Calculated properties

Q: What does r2SCAN give for InGaO3 (R-3)?
A: The mean electron mass is 0.20 electron masses.

Task: estimate the rev-vdW-DF2 result for PbZnSe2 (R3m).
Answer: mean electron mass 0.23 electron masses

Task: estimate the PBEsol result for AgCuCl2 (P3m1) (+3.6% biaxial strain in the (0001) plane) (remark: doubtful: the gap is so narrow that the bands may be inverted).
Answer: mean electron mass 0.19 electron masses

Task: estimate the mBJ result for Ga3InAlN5 (Cm).
Answer: mean electron mass 0.32 electron masses

Task: estimate the PBEsol result for Mg2InGa3O8 (R-3m) (+1.6% biaxial strain in the (0001) plane).
Answer: mean electron mass 0.26 electron masses

Task: estimate the r2SCAN result for Ba3HfSn2O9 (P4/mmm).
Answer: mean electron mass 0.28 electron masses

Task: estimate the r2SCAN+D4 result for MgZn6O7 (Imm2) (+3% biaxial strain in the (001) plane, other dimensions held).
Answer: mean electron mass 0.20 electron masses

Task: estimate the PBEsol result for K3CrF6 (Fm-3m) (remark: doubtful).
Answer: mean electron mass 2.60 electron masses

Q: What does PBEsol give for Tl3TaSe4 (I-43m)?
A: The mean electron mass is 0.59 electron masses.

Q: What does PBEsol give for Ti3SiO8 (Cmmm) (+1.2% shear strain between [010] and [100]) (remark: doubtful)?
A: The mean electron mass is 1.07 electron masses.

Q: What does PBEsol give for Mg3ZnSe4 (P3m1)?
A: The mean electron mass is 0.16 electron masses.

Q: What does PBE give for La2GaAlO6 (P4/mmm) (at 7.5 GPa)?
A: The mean electron mass is 0.58 electron masses.

Task: estimate the LDA result for Mg2HfTiO6 (P4/mmm).
Answer: mean electron mass 0.27 electron masses

Task: estimate the PBE+D3 result for KNaH2Te2 (Pm) (+3.6% uniaxial strain along [010], other dimensions held).
Answer: mean electron mass 0.31 electron masses

Q: What does LDA give for YGaN2 (P3m1)?
A: The mean electron mass is 0.16 electron masses.

Task: estimate the PBE+D3(BJ) result for ordered ZrSe0.75S1.25 (Cm).
Answer: mean electron mass 0.51 electron masses

Task: estimate the PBEsol result for CuTaS3 (Pnma) (+1.2% biaxial strain in the (001) plane).
Answer: mean electron mass 0.92 electron masses

Task: estimate the r2SCAN result for carbon dioxide (P6222) (at 3 GPa).
Answer: mean electron mass 1.20 electron masses

Task: estimate the LDA result for H2CdTiO4 (Pm).
Answer: mean electron mass 1.49 electron masses

Q: What does LDA give for a free-standing 2D crystal of gallium monoselenide?
A: The mean electron mass is 0.14 electron masses.

Q: What does GLLB-SC give for Cs2PtC2 (P-3m1) (-2.25% biaxial strain in the (10-10) plane, other dimensions held)?
A: The mean electron mass is 0.34 electron masses.

Q: What does LDA give for ordered Mg0.75Zn0.25S (P3m1)?
A: The mean electron mass is 0.22 electron masses.

Task: estimate the PBEsol result for Cu2InGaO4 (P-3m1).
Answer: mean electron mass 0.46 electron masses

Q: What does PBEsol give for LiBiSn2O6 (R3) (at 4 GPa)?
A: The mean electron mass is 0.91 electron masses.